DFT results

Formula & Symmetry & Case & Theory & Remark & Result & measured \\
\hline
Au6Ag & P4/mmm & Ni substituting for Ag, 1 in 4 & AM05 & doubtful: it includes the strain energy of another functional's geometry & substitution energy E$_{sub}$ 0.72 eV & - \\
(10-10) Y$_{3}$Ni$_{2}$AuIn$_{3}$ surface & No. 189 & 13.0 Å thick layer & HSE06 & - & work function φ 3.48 eV & - \\
InGaP$_{2}$ & No. 166 & - & HSE06 & - & calculated width of the largest electronic gap close to E$_{F}$ 0.634 eV; calculated occupied-unoccupied gap 0.634 eV & Ga0.5In0.5P (alloy, F-43m): band gap 1.98 eV \\
Ba$_{2}$WInO$_{6}$ & No. 225 & - & r2SCAN & - & lattice parameter a 8.263 angstrom & - \\
Ti$_{5}$W & No. 65 & - & r2SCAN & - & V/N 17.0 A^3/atom & - \\
YPd$_{6}$Sb$_{4}$ & No. 187 & phosphorus replacing antimony (PSb) (6-fold site), on 1 of 12 sublattice sites & r2SCAN+SOC & doubtful: it includes the strain energy of another functional's geometry & substitution energy E$_{sub}$ -0.24 eV & - \\
Nb$_{7}$S$_{12}$ & No. 12 & isolated sheet, 2-layer slab & vdW-DF3-opt2 & - & work function φ 6.20 eV & - \\
niobium monosulfide (NbS) & No. 156 & molybdenum replacing niobium (MoNb), on 1 of 18 sublattice sites & HISS & - & DOS within ~0.4 eV of E$_{F}$ 0.479 states/eV per atom & - \\
(111) fcc cobalt surface & - & 8.0 Å thick layer & HSE06 & doubtful & work function φ 4.53 eV & Co (fcc, Fm-3m): work function 5 eV \\
BeCu2Br4 & I-42m & (100) surface, 14.0 Å film & HSE06 & - & ionization energy 6.89 eV & - \\
Cu$_{3}$Sc$_{2}$InO$_{6}$ & No. 12 & - & optPBE-vdW & doubtful & reciprocal of the direction-averaged inverse hole effective mass 2.939 m0 & - \\
(100) D022 vanadium trialuminide surface & - & 3.7 Å thick layer & r2SCAN & - & DOS within ~0.2 eV of E$_{F}$ 0.583 states/eV per atom; DOS spin polarization near E$_{F}$ -3.25 %; maximum site-projected spin moment 1.802 μ_B & - \\
La$_{6}$RhSb$_{2}$ & No. 157 & bismuth replacing antimony (BiSb), on 1 of 6 sublattice sites & HSE06 & doubtful: it includes the strain energy of another functional's geometry & substitution energy E$_{sub}$ 0.47 eV & - \\
(100) CaNi$_{4}$Sb$_{2}$ surface & No. 136 & 3.8 Å thick layer & r2SCAN & - & work function φ 4.52 eV & - \\
RbLiGeF$_{6}$ & No. 149 & - & SevenNet-l3i5 (machine-learned potential) & - & minimum optical phonon frequency ω$_{min}$ at the Γ point (imaginary modes negative) 68.52 cm-1 & - \\
CuRhSiS$_{4}$ & No. 74 & iridium replacing rhodium (IrRh), on 1 of 4 sublattice sites & evGW0@r2SCAN & - & calculated width of the largest electronic gap close to E$_{F}$ 1.640 eV; calculated occupied-unoccupied gap 1.640 eV & - \\
(110) Rh$_{4}$PtGa$_{5}$ surface & No. 123 & 8.3 Å thick layer & HISS & - & calculated VBM–CBM gap 0.00 eV & - \\
In2GaAlSe6 & C2/c & (001) surface, 7.9 Å film & HSE06 & - & EA 4.08 eV & - \\
Sb2Se3 & P21/m & (010) surface, 4.0 Å film & LDA & doubtful: it includes the strain energy of another functional's geometry & surface energy σ 0.27 J m⁻² & - \\
SnI$_{2}$O$_{6}$F$_{2}$ & No. 4 & isolated sheet, 2-layer slab & HSE06+D3 & - & average nearest-neighbor distance 1.855 angstrom; distance between the outermost atomic planes 7.703 angstrom; average interlayer distance d 5.051 angstrom & - \\
InGa$_{3}$Al$_{2}$N$_{6}$ & No. 25 & oxygen replacing nitrogen (ON) (site 2 of 4), on 1 of 12 sublattice sites & PBEsol & - & substitution energy E$_{sub}$ -1.37 eV & - \\
PtTeSe$_{4}$ & No. 12 & isolated sheet, 1-layer slab & LDA & - & cleavage energy E$_{cl}$ 0.44 J m⁻² & - \\
AgMnO2 & C2/m & (100) surface, 10.7 Å film & PBEsol+SOC & not the ground state & net spin moment 1.00 μB per atom & - \\
La$_{3}$RhAl$_{3}$Ge$_{2}$ & No. 157 & neutral germanium-on-aluminum antisite defect (GeAl), 27-atom simulation cell & PBEsol & - & DOS within ~0.4 eV of E$_{F}$ 0.462 states/eV per atom & - \\